Relaxed structures from a DFT study of randomly placed F atoms on Rh sites in RhAl (Pm-3m); 11.8 per 100 lattice sites, or 24% of the Rh sites

They can include metastable forms, forms that only their symmetry keeps from distorting, and reference structures, such as a clean host or a free molecule. Many lattices were held, and may come from another functional. Learned potentials proposed many of the starting structures, and made any amorphous part.

A periodic cell (106 Al, 25 F and 81 Rh atoms), relaxed in PBEsol with the lattice free:
212
Lattice="0.0075 -11.885 5.9773 3.0093 -5.9759 -12.0174 14.9588 2.9645 2.9939" pbc="T T T"
Al 4.533 -7.478 -10.606
F 3.494 -8.944 -9.771
Rh 3.182 -5.976 -9.183
Rh 6.049 -5.941 -9.116
Rh 9.028 -5.928 -9.064
Rh 6.208 -8.898 -9.025
Rh 11.967 -5.961 -9.027
Al 4.598 -7.52 -7.66
Al 4.525 -4.298 -7.654
Al 4.543 -13.424 -7.604
Al 4.496 -10.32 -7.596
Al 13.458 -7.466 -7.57
Al 7.525 -4.494 -7.568
Al 13.474 -4.432 -7.558
Al 7.542 -7.395 -7.518
Al 10.524 -7.445 -7.513
Al 10.476 -4.476 -7.501
Al 16.394 -4.361 -7.517
Al 7.453 -10.271 -7.418
Rh 2.948 -14.925 -6.216
F 5.582 -4.755 -6.168
Rh 5.939 -14.861 -6.106
Rh 6.207 -11.958 -6.123
F 5.656 -7.401 -6.074
Rh 11.897 -2.994 -6.078
Rh 9.036 -11.839 -5.969
Rh 3.041 -8.996 -6.007
Rh 9.031 -8.936 -5.969
Rh 12.023 -8.872 -6.012
Rh 9.041 -6.018 -6.037
Rh 12.044 -5.911 -6.013
Rh 14.959 -5.882 -6.042
F 7.51 -3.327 -6.035
F 3.815 -11.826 -5.72
F 15.189 -10.366 -5.459
F 8.981 -15.326 -5.382
F 3.806 -6.062 -5.297
Al 16.854 -4.733 -4.858
F 14.456 -3.045 -4.938
Al 4.555 -16.337 -4.689
Al 7.505 -16.341 -4.65
Al 10.68 -10.496 -4.656
Al 13.473 -13.495 -4.605
Al 4.335 -13.405 -4.6
Al 10.582 -13.307 -4.62
Al 7.37 -10.308 -4.627
Al 7.512 -7.396 -4.551
Al 4.496 -4.461 -4.607
Al 10.442 -4.449 -4.552
Al 1.579 -4.277 -4.586
Al 16.565 -1.458 -4.622
Al 7.605 -13.303 -4.517
Al 4.493 -10.435 -4.54
Al 13.613 -10.178 -4.521
Al 4.561 -7.486 -4.483
Al 10.542 -7.422 -4.531
Al 13.578 -7.376 -4.492
Al 16.481 -7.444 -4.542
Al 7.58 -4.496 -4.516
Al 10.398 -1.576 -4.517
Al 13.481 -1.53 -4.522
Al 16.682 -10.159 -4.388
Al 13.532 -4.537 -4.413
F 14.214 -11.901 -4.061
F 16.529 -3.165 -3.954
F 2.971 -4.828 -3.466
F 3.564 -15.429 -3.29
Rh 5.891 -11.916 -3.167
Rh 14.959 -14.883 -3.146
Rh 6.247 -14.826 -3.139
Rh 11.982 -14.844 -3.073
Rh 3.01 -8.907 -3.053
Rh 9.006 -8.785 -3.079
Rh 6.002 -3.102 -3.094
Rh 11.9 -3.014 -3.058
Rh 11.973 -8.975 -3.026
Rh 6.026 -8.928 -3.004
Rh 6.083 -5.992 -3.007
Rh 11.953 -5.965 -3.016
Rh 9.028 -5.921 -3.028
Rh 9.096 -14.843 -2.95
Rh 2.949 -11.928 -2.911
Rh 11.916 -11.921 -2.923
Rh 14.948 -8.805 -2.899
F 14.818 -4.59 -2.895
Rh 8.935 -2.983 -2.901
F 8.939 -11.149 -2.672
F 2.328 -2.941 -2.4
Al 16.282 -4.872 -1.731
F 16.362 -3.101 -1.674
Al 13.541 -1.639 -1.666
Al 4.535 -1.477 -1.703
Al 4.588 -13.439 -1.559
Al 7.57 -13.404 -1.555
Al 16.366 -13.352 -1.621
Al 7.504 -10.468 -1.579
Al 16.479 -10.526 -1.578
Al 4.508 -10.421 -1.554
Al 4.483 -7.366 -1.58
Al 7.347 -1.488 -1.569
Al 10.398 -13.395 -1.496
Al 13.549 -13.419 -1.544
Al 10.438 -10.509 -1.532
Al 13.5 -10.45 -1.521
Al 1.529 -10.395 -1.494
Al 16.53 -7.554 -1.503
Al 7.521 -7.473 -1.521
Al 10.493 -7.466 -1.525
Al 1.569 -7.393 -1.515
Al 13.488 -7.374 -1.52
Al 1.517 -4.455 -1.454
Al 7.513 -4.495 -1.496
Al 4.634 -4.431 -1.459
Al 10.516 -4.443 -1.471
Al 1.478 -1.483 -1.547
Al 13.349 -4.382 -1.422
Al 10.52 -1.536 -1.441
Rh 6.062 -11.951 -0.232
Rh 14.831 -0.118 -0.157
Rh 2.961 -14.779 -0.129
Rh 8.996 -8.973 -0.059
Rh 11.974 -9.015 -0.056
Rh 8.995 -5.964 -0.056
Rh 11.976 -6 -0.063
F 6.696 -2.629 -0.093
Rh 3.03 -0.038 -0.127
Rh 5.909 -0.027 -0.06
Rh 11.944 -11.985 -0.026
Rh 3.079 -11.882 0.018
Rh 14.938 -11.911 -0.03
Rh 6.015 -8.965 0.001
Rh 3.059 -8.888 -0.047
Rh 14.967 -8.932 -0.02
Rh 6.067 -5.998 -0.041
Rh 3.132 -5.882 0.013
Rh 14.973 -5.931 0.041
Rh 8.86 -0.099 -0.001
Rh 8.941 -11.954 0.123
Rh 3.062 -2.979 0.077
Rh 9.112 -3.043 0.076
Rh 14.832 -2.973 0.156
F 11.861 -1.547 0.23
Al 1.506 -13.337 1.424
Al 1.544 -10.388 1.446
Al 16.452 -10.423 1.406
Al 10.471 -7.538 1.413
Al 13.496 -7.533 1.418
Al 4.671 -4.358 1.437
Al 10.494 1.401 1.437
Al 13.393 1.444 1.396
Al 4.52 -13.498 1.455
Al 7.441 -13.399 1.529
Al 4.553 -10.46 1.495
Al 7.498 -10.466 1.517
Al 10.482 -10.485 1.489
Al 13.465 -10.46 1.456
Al 7.525 -7.467 1.458
Al 1.612 -7.417 1.468
Al 4.594 -7.399 1.482
Al 10.524 -4.487 1.48
Al 13.479 -4.503 1.532
Al 1.55 -4.416 1.495
Al 7.409 -1.557 1.48
Al 4.528 -1.476 1.466
Al 13.344 -1.548 1.51
Al 10.415 -1.434 1.542
Al 7.416 -4.556 1.568
F 12.055 -3.28 1.929
F 6.033 -11.455 2.337
Rh 14.826 -0.017 2.744
Rh 12.009 -6.25 2.788
Rh 14.983 -11.912 2.916
Rh 2.941 -11.846 2.925
Rh 14.977 -8.917 2.947
Rh 9.025 -5.998 2.899
Rh 12.014 -11.992 2.959
Rh 11.968 -9.062 2.958
Rh 8.968 -8.968 2.988
Rh 3.144 -8.857 2.952
Rh 6.098 -8.892 3.021
F 5.231 -6.31 3.031
Rh 0.103 -5.959 2.961
Rh 14.986 -5.944 2.993
Rh 2.933 -5.831 3.019
Rh 8.923 -3.01 2.991
Rh 15.074 -2.964 3.027
Rh 11.941 0.057 2.998
Rh 9.062 -11.938 3.054
Rh 6.031 -2.945 3.083
F 11.911 -4.587 4.269
Al 13.442 -10.5 4.434
Al 1.519 -10.422 4.425
Al 4.53 -10.411 4.421
Al 10.477 -7.503 4.44
Al 10.541 -10.545 4.522
Al 7.467 -10.429 4.492
Al 13.476 -7.451 4.468
Al 7.423 -4.545 4.457
Al 13.704 -4.441 4.549
Al 4.695 -7.47 4.551
Al 7.554 -7.413 4.608
Al 10.113 -4.552 4.589
Al 13.566 -1.429 4.594
F 12.01 -2.401 4.67
F 10.453 -6.017 5.696
Rh 9.094 -9.012 5.949
Rh 14.938 -9.003 5.911
Rh 12.007 -8.947 5.913
Rh 15.045 -6.022 5.909
Al 7.501 -10.365 7.409
Al 13.478 -7.454 7.39
Rh 14.938 -8.948 8.921

A periodic cell (106 Al, 25 F and 81 Rh atoms), relaxed in PBEsol with the lattice free:
212
Lattice="-2.9559 11.9804 6.025 2.9341 -5.943 11.9448 14.8603 3.025 -0.02" pbc="T T T"
Al 13.476 4.334 1.277
Al 4.472 1.528 1.443
Al 7.491 1.5 1.424
Al 10.386 1.559 1.482
Al 7.415 4.514 1.49
Al 10.469 4.537 1.464
Al 1.359 1.619 1.565
Rh 11.922 3.015 2.841
Rh 2.924 0.048 2.927
Rh 5.966 3.003 2.898
Rh 8.862 5.939 2.926
Rh 5.965 0.016 2.95
Rh 3 2.98 2.964
Rh 8.939 3.007 3.033
F 13.633 6.536 3.041
F 11.351 7.146 2.997
Rh 14.814 3.056 3.067
Rh 5.927 5.986 3.08
Rh 0.204 6.177 3.136
Al 4.512 1.484 4.347
Al 7.437 10.404 4.341
Al 7.441 1.487 4.44
Al 1.436 1.577 4.432
Al 1.327 4.304 4.38
Al 10.535 4.464 4.404
Al 4.296 4.644 4.355
Al 13.32 4.571 4.384
F 3.085 6.173 4.363
Al 10.462 10.354 4.393
Al 1.513 -1.468 4.532
Al 4.444 -1.436 4.481
Al 10.459 1.517 4.476
Al 13.308 1.583 4.511
Al 7.402 4.474 4.471
Al 7.487 7.461 4.453
Al 10.339 7.607 4.505
Al -1.471 7.483 4.575
Al 1.597 7.47 4.611
Al 4.491 7.589 4.625
Al 13.408 7.56 4.619
F 3.122 -1.344 5.909
Rh 8.97 0.01 5.934
F 4.414 2.366 5.913
F 12.456 2.622 5.948
F 6.597 3.564 5.925
Rh 9.039 5.859 5.881
Rh 11.919 5.992 5.861
F 8.406 10.341 5.932
Rh 6.094 -0.055 5.952
Rh 14.79 0.102 5.965
Rh 9.024 2.887 5.978
Rh 15.013 3.098 5.986
F 3.357 4.445 5.979
Rh 0.028 5.957 6.048
Rh 5.919 6.07 6.034
F 7.207 8.381 6.027
Rh 11.895 8.985 6.008
Rh 11.828 11.845 6.018
Rh 0.102 12.041 5.99
Rh 3.02 12.034 6.008
Rh 11.821 -0.157 6.057
Rh -0.056 2.958 6.069
Rh -0.029 9.017 6.073
Rh 2.948 9.082 6.064
F -2.273 11.593 6.074
F 7.403 12.364 6.099
F 6.003 10.442 6.168
F 2.826 0.957 6.943
Al 10.489 4.411 7.34
Al 10.24 7.636 7.318
F 2.936 -3.239 7.413
Al 4.492 -1.452 7.357
Al 7.455 1.477 7.445
Al 13.267 1.54 7.438
Al 13.242 4.404 7.365
Al 7.474 4.574 7.438
Al 10.344 13.429 7.405
Al 7.476 -1.488 7.458
Al 10.429 1.501 7.472
Al 4.417 1.6 7.55
Al 4.332 4.702 7.546
Al -1.48 7.508 7.545
Al 1.522 7.479 7.489
Al 4.407 7.521 7.45
Al -1.57 10.517 7.515
Al 1.464 10.535 7.513
Al 4.519 10.497 7.469
Al 7.457 10.523 7.546
Al 10.407 10.508 7.536
Al 1.267 -1.472 7.591
Al 10.364 -1.483 7.575
Al 1.361 4.476 7.625
Al 7.582 7.401 7.575
Al 13.335 7.512 7.577
Al 1.318 1.651 7.777
F 11.628 6.704 8.184
F 2.917 -1.087 8.287
Rh 6.021 3.048 8.821
Rh 5.912 -2.889 8.915
Rh 14.801 -0.017 8.946
Rh 5.776 0.064 8.892
F 8.318 0.522 8.942
Rh 14.695 3.011 8.941
Rh 8.905 3.116 8.888
Rh 8.889 -2.981 8.958
Rh 11.854 0.091 8.979
Rh 11.803 3.076 9.016
Rh 2.994 3.158 9.048
Rh 5.912 6.024 8.97
Rh -0.039 6.089 9.018
Rh 2.974 9.033 9.011
Rh 5.961 8.996 9.032
Rh -0.008 9.077 9.006
Rh 8.933 9.061 8.962
Rh 5.965 11.984 8.993
Rh 11.871 12.087 9.003
Rh 2.88 6.068 9.089
F 13.649 6.157 9.134
Rh 11.908 9.161 9.107
Rh 8.917 12.019 9.06
F 9.835 5.984 9.364
Al 4.348 -4.369 10.324
Al 7.415 -1.473 10.436
Al 4.426 -1.445 10.443
Al 10.361 -1.426 10.374
Al 13.285 -1.449 10.438
Al 16.426 -1.446 10.384
Al 4.295 1.458 10.425
Al 7.395 1.518 10.425
Al 10.347 1.527 10.438
Al 7.405 4.572 10.437
Al 10.38 4.576 10.427
Al 13.42 4.615 10.422
Al 10.389 7.493 10.439
Al 13.349 1.553 10.452
Al 4.429 4.592 10.534
Al 4.455 7.533 10.494
Al 7.432 7.489 10.452
Al 13.394 7.523 10.512
Al 4.511 10.472 10.492
Al 7.436 10.476 10.501
Al 10.392 10.538 10.537
Al 1.462 1.539 10.562
Al 16.192 1.772 10.562
Al 1.45 4.402 10.566
Al 1.41 7.598 10.557
Al 13.41 10.629 10.55
F 5.177 2.997 11.185
Rh 14.774 -2.919 11.821
Rh 8.823 3.035 11.835
Rh 5.861 -2.991 11.916
Rh 2.939 -2.937 11.856
Rh 8.889 -2.921 11.874
Rh 5.972 0.003 11.862
Rh 14.883 0.03 11.872
Rh 11.855 0.106 11.926
Rh 11.736 3.075 11.908
Rh -0.002 5.978 11.948
Rh 8.902 8.907 11.883
Rh 11.813 -2.84 11.965
Rh 3.048 -0.018 12.047
Rh 8.877 0.056 12.018
Rh 11.838 6.024 11.961
Rh 2.953 6.063 12.023
Rh 5.914 6.066 11.988
Rh 3.01 9.005 11.981
Rh 5.992 9.029 12.045
Rh 11.876 9.033 12.014
Rh 8.82 5.994 12.064
Rh 14.813 6.043 12.105
F 14.185 3.015 12.733
F 3.641 3.007 12.779
Al 16.396 1.451 13.33
Al 7.353 -1.423 13.435
Al 1.503 1.519 13.436
Al 7.287 1.541 13.447
Al 13.322 1.502 13.399
Al 10.319 1.557 13.419
Al 7.296 4.433 13.405
Al 10.315 4.51 13.419
Al 13.383 10.554 13.44
Al 4.512 -1.398 13.545
Al 4.583 1.515 13.52
Al 1.477 4.511 13.48
Al 13.327 4.538 13.483
Al 4.44 4.567 13.519
Al 1.449 7.546 13.461
Al 4.444 7.531 13.495
Al 7.442 7.536 13.533
Al 10.356 7.496 13.488
Al 13.346 7.518 13.474
Al 10.387 10.483 13.519
F 15.742 2.866 14.314
F 9.634 9.005 14.576
Rh 8.795 2.978 14.894
Rh 11.769 3.029 14.868
Rh 0.023 5.984 14.908
Rh 8.866 5.929 14.986
Rh 11.832 6.038 14.959
Rh 14.822 6.032 15.019
Rh 2.931 6.064 14.99
Rh 5.949 6.061 14.986
Rh 12.074 9.015 15.001
Rh 5.881 3.114 15.052
Rh 2.887 3.095 15.155
Al 4.435 7.553 16.448
Al 7.432 4.547 16.503
Al 1.365 4.564 16.522
Al 4.416 4.587 16.494
Al 7.526 7.547 16.473
Al 10.282 7.484 16.489
Al 13.303 7.452 16.55

A periodic cell (106 Al, 25 F and 81 Rh atoms), relaxed in PBEsol with the lattice free:
212
Lattice="-0.0186 -6.0425 11.9566 -8.94 8.9887 5.9547 -11.8934 -8.9905 -2.9341" pbc="T T T"
Al -13.386 -7.523 -1.556
Al -10.425 -7.518 -1.611
Rh -11.942 -9.026 -0.093
Rh -8.956 -6.078 -0.102
Rh -8.917 -3.085 0.001
Rh -14.959 -6.026 0.053
Rh -5.988 -3.189 0.054
Al -10.477 -7.493 1.176
Al -13.355 -7.434 1.231
F -11.828 -6.106 1.311
Al -1.539 -1.485 1.391
Al -16.484 -4.558 1.539
Al -7.517 -4.622 1.514
Al -10.397 -4.537 1.483
Al -4.479 -4.536 1.511
Al -13.406 -4.444 1.461
Al -4.542 -1.558 1.515
Al -13.398 -1.455 1.542
Al -7.492 -1.51 1.482
Al -10.358 -1.444 1.45
Rh -11.89 -11.887 2.893
F -10.812 -7.808 2.943
Rh -5.979 -6.026 2.948
Rh -15.02 -5.901 2.949
Rh -11.894 -3.007 2.896
Rh -2.988 -2.965 2.906
Rh -17.918 -0.012 2.924
Rh -5.941 0.008 2.927
Rh -3.019 0.029 2.885
Rh -6.037 2.975 2.858
F -13.556 -9.366 2.984
Rh -8.867 -9.192 3.01
F -13 -7.179 3.016
F -10.152 -5.58 3.043
Rh -17.869 -2.985 2.98
Rh -14.861 -3.017 2.987
Rh -6.012 -3.021 2.977
Rh -8.914 -2.927 2.956
Rh -11.81 -0.041 2.978
Rh -8.874 0.023 3.123
F -15.07 0.048 3.722
Al -13.545 1.298 4.254
F -11.317 2.973 4.323
Al -16.457 -4.569 4.403
Al -13.283 -4.531 4.449
Al -7.511 -4.533 4.438
Al -4.511 -4.522 4.439
Al -19.354 -1.552 4.445
Al -16.37 -1.516 4.43
Al -4.479 -1.522 4.422
Al -1.506 -1.459 4.402
Al -16.398 1.426 4.406
Al -7.496 1.581 4.447
Al -13.418 4.504 4.413
Al -13.385 -10.454 4.472
Al -10.431 -10.501 4.494
Al -7.512 -7.477 4.484
Al -10.497 -4.448 4.536
Al -13.32 -1.592 4.456
Al -10.402 -1.539 4.506
Al -7.396 -1.425 4.544
Al -10.433 1.388 4.517
Al -4.535 1.521 4.471
Al -7.467 4.369 4.464
Al -10.445 4.582 4.461
Al -13.325 -7.524 4.745
Al -10.405 -7.491 4.701
Rh -2.974 -3.089 5.836
F -6.098 1.562 5.816
Rh -11.943 -11.959 5.919
Rh -14.802 -5.959 5.915
Rh -6.027 -5.964 5.926
Rh -17.923 -3.044 5.949
Rh -15.041 -3.048 5.895
Rh -8.882 -2.986 5.925
Rh -5.917 -2.982 5.925
Rh -17.872 -0.063 5.926
Rh -12.01 0.074 5.911
F -12.699 3.599 5.949
Rh -8.969 5.885 5.928
Rh -11.97 6.176 5.912
Rh -8.928 8.869 5.894
Rh -8.907 -9.042 6.009
F -12.627 -2.608 5.959
F -4.265 0.053 6.024
Rh -15.023 2.774 5.961
Rh -14.829 -8.991 6.106
Rh -11.87 -9.026 6.065
Rh -11.865 -6.001 6.09
Rh -8.955 -5.972 6.067
Rh -9.038 0.022 6.105
Rh -8.943 2.946 6.054
Rh -14.871 -0.114 6.186
Al -1.507 -4.469 7.333
Al -4.503 -7.488 7.445
Al -4.48 -4.489 7.361
Al -19.379 -1.501 7.428
Al -7.335 -1.386 7.355
Al -4.399 -1.437 7.367
Al -7.426 4.401 7.423
Al -13.362 -10.559 7.5
Al -16.28 -7.471 7.529
Al -7.39 -7.451 7.529
Al -16.348 -4.504 7.47
Al -7.401 -4.483 7.509
Al -10.392 -4.375 7.53
Al -16.412 -1.586 7.465
Al -13.298 -1.547 7.523
Al -10.502 -1.535 7.489
Al -13.372 1.427 7.525
Al -16.498 1.483 7.511
Al -7.359 1.536 7.459
Al -4.364 1.501 7.474
Al -10.418 4.433 7.489
Al -10.481 -10.588 7.57
Al -13.349 -7.499 7.579
Al -10.403 -7.533 7.564
Al -13.442 -4.625 7.587
Al -10.553 1.467 7.565
Rh -2.83 -5.943 8.728
Rh -2.943 -2.992 8.832
Rh -5.863 -2.873 8.836
Rh -8.912 -12.069 8.915
Rh -5.969 -9.045 8.938
Rh -14.897 -3.007 8.882
Rh -8.965 6.002 8.872
Rh -8.93 -9.059 8.973
Rh -11.9 -9.036 9.039
F -15.421 -6.578 9.023
Rh -17.932 -6.003 9.004
Rh -8.908 -6.037 8.998
Rh -17.88 -3.108 8.987
Rh -11.972 -3.104 9.004
Rh -14.986 -0.017 9.009
Rh -8.868 0.138 8.955
Rh -5.876 0.066 8.955
Rh -11.939 3.045 8.957
Rh -5.885 2.983 8.987
Rh -14.793 -9.203 9.063
Rh -11.867 -6.033 9.053
F -8.785 -2.466 9.362
F -4.962 -5.854 9.591
F -12.239 -0.01 9.773
Al -1.333 -4.63 10.23
Al -7.577 -4.31 10.227
Al -10.359 -1.618 10.301
F -8.882 3.159 10.281
Al -10.43 4.456 10.349
F -12.23 -12.023 10.365
Al -4.629 -7.572 10.42
Al -4.469 -4.254 10.364
Al -7.411 -1.446 10.351
Al -13.429 1.466 10.379
Al -10.446 1.462 10.394
Al -7.456 4.466 10.357
Al -10.416 -10.567 10.459
Al -7.455 -10.576 10.455
Al -16.326 -7.545 10.512
Al -13.35 -7.519 10.521
Al -10.368 -7.486 10.549
Al -7.518 -7.536 10.46
Al -10.362 -4.601 10.543
Al -19.352 -4.546 10.486
Al -16.283 -4.501 10.491
Al -13.482 -4.491 10.531
Al -16.35 -1.565 10.47
Al -13.414 -1.552 10.465
Al -4.416 -1.525 10.452
Al -7.42 1.49 10.471
Al -13.376 -10.537 10.61
F -6.055 -6.658 11.254
F -3.944 -5.308 11.785
F -2.029 -3.766 11.764
Rh -6.076 -2.972 11.822
Rh -11.989 2.89 11.834
Rh -11.835 -2.989 11.904
F -15.571 -2.647 11.881
Rh -8.954 -0.073 11.895
Rh -5.88 0.013 11.947
Rh -14.858 0.083 11.943
Rh -14.92 -9.068 11.979
Rh -11.885 -9.004 11.956
Rh -14.856 -6.076 12.014
Rh -17.753 -6.018 11.951
Rh -11.962 -5.978 12.005
Rh -18.06 -3.07 11.975
Rh -8.924 -3.029 11.965
Rh -11.918 -0.063 12.127
F -7.951 -6.121 12.267
F -8.949 3.638 12.633
Al -7.534 -4.601 13.327
Al -19.478 -4.567 13.421
Al -4.586 -4.512 13.363
Al -16.327 -1.579 13.415
Al -4.462 -1.643 13.356
Al -7.466 -1.518 13.397
Al -7.371 1.417 13.397
Al -10.393 1.507 13.359
Al -16.366 -7.557 13.469
Al -16.274 -4.56 13.469
Al -10.37 -4.551 13.464
Al -13.366 -4.411 13.468
Al -13.37 -1.646 13.48
Al -10.459 -1.544 13.451
F -8.828 2.186 14.274
F -9.972 -2.993 14.511
Rh -6.005 -0.093 14.919
Rh -14.883 -3.009 15.01
Rh -8.952 -0.173 14.963
Rh -11.912 0.069 14.984
Al -7.465 1.435 16.365
Al -10.527 1.595 16.416
